Calculated properties

At the ωB97M-V//ωB97X-D3(BJ) level, the gas-phase dissociation WO2(OH)(OtBu)⁺ → WO(OH)(OtBu) + O⁺ (remark: not checked against measurements) shows an energy change on dissociation at 0 K of 10.67 eV. At the ωB97M-V//ωB97X-D3(BJ) level, the gas-phase dissociation GaMe2(NH2)⁺ → GaMe2 + NH2⁺ (remark: not checked against measurements) shows an energy change on dissociation at 0 K of 6.50 eV. According to ωB97M-V//ωB97X-D3(BJ), the gas-phase dissociation Co(SiH3)(CO)2⁺ (rearranged) → Co(SiH3)(CO) + CO⁺ (remark: not checked against measurements) has an energy change on dissociation at 0 K of 7.97 eV. According to ωB97M-V//ωB97X-D3(BJ), NbCl3⁻(g) → NbCl2⁻(g) + Cl(g) (remark: not checked against measurements; a ground state's spin is unsure) has an energy change on dissociation at 0 K of 5.02 eV. According to ωB97M-V//ωB97X-D3(BJ), the gas-phase dissociation GeMe2I2⁺ (rearranged) → GeMe2I + I⁺ (remark: not checked against measurements) has an energy change on dissociation at 0 K of 4.43 eV. At the ωB97M-V//ωB97X-D3(BJ) level, AlH2(PH3)⁻(g) → AlH(PH3)(g) + H⁻(g) (remark: not checked against measurements) shows an energy change on dissociation at 0 K of 2.36 eV. At the ωB97M-V//ωB97X-D3(BJ) level, MgI(NH2)⁻(g) → Mg(NH2)⁻(g) + I(g) (remark: not checked against measurements) shows an energy change on dissociation at 0 K of 3.11 eV. According to ωB97M-V//ωB97X-D3(BJ), the gas-phase dissociation AlMe2(iPr)⁻ → AlMe2⁻ + iPr (remark: not checked against measurements; the ion is at best metastable) has an energy change on dissociation at 0 K of 2.14 eV.